First-principles data

[r²SCAN+rVV10] Ba2HfNbO6 [P4/mmm]: formation energy from the elements = -3.43 eV per atom
[DFT (PBEsol)] Zr3CN2 [P-3m1, No. 164]: formation energy from the elements = -1.62 eV per atom
[r2SCAN meta-GGA] CsCl-type thallium chloride: formation energy from the elements = -1.18 eV per atom [measured: formation enthalpy = -204 kJ/mol, or -1.06 eV/atom (CsCl type)]
[r2SCAN meta-GGA] Ti3Ir2PtGa3 [P-62m]: formation energy from the elements = -0.88 eV per atom